Calculated properties

Crystal; Symmetry; System; Theory; Mean atomic volume [Å^3/atom]
ZrS2; R-3m; +2% biaxial strain in the (0001) plane; r2SCAN+D3(BJ); 23.6